compound & space group & case & method & remark & result \\
\hline
AlF$_{2}$I(ads) → AlFI(ads) + F(ads) on Al-terminated Ni$_{2}$Al$_{3}$(10$\bar{1}$1) & - & - & rev-vdW-DF2 & this method missed its lab check & forward activation barrier from the adsorbed reactant 0.63 eV; energy of the activated complex relative to the reactant in the gas phase -2.07 eV \\
amorphous Zn2SiO4 & - & reaction Zn-O + CH3OH → Zn-OCH3 + H-O of one molecule with one Zn-O bond, at one 2.01 Å bond picked as typical, with the attacked Zn bonded to 4 O, and the leaving O to 1 Si and 3 Zn at angles of 95°, 123° and 135° to the bond & transition-state theory on r2SCAN+rVV10 & not checked against measurements; a learned potential made the glass; other bonds change too; includes the molecule's move from another atom, where it may react more easily; no tunnelling or back reaction & log10 of the attempt frequency in s⁻¹ at 25 °C, including the zero-point energy factor 14.6; log10 of the attempt frequency in s⁻¹ at 400 °C, including the zero-point energy factor 13.5; log10 of the attempt frequency in s⁻¹ at 900 °C, including the zero-point energy factor 13.1 \\
α-cristobalite SiO$_{2}$(101) with a single-silanol density of 4.9 nm⁻² & - & band of the umbrella of CH3 bonded to N (2 modes per cell) at the reacting site after the step O-HfCl3* + Me2NNH2 → O-HfCl2(NHNMe2)* + HCl (earlier: HfCl4 binds at O-H and loses Cl as HCl), A$_{cell}$ = 1.6 nm² & DFT (PBEsol) & not checked against measurements; the product may have lower forms; rough, from few k-points & IR intensity per cell summed over both in-plane directions 3.8 km/mol \\
OsSc$_{3}$C$_{4}$ & Immm, no. 71 & - & DFT (PBEsol) & not checked against measurements; the lattice has imaginary phonons at 295 K in one or more functionals & areal ballistic conductance for transport normal to the (111) plane 0.476 ×10¹⁵ S/m²; orientation-averaged ballistic conductance per unit area 0.446 ×10¹⁵ S/m² \\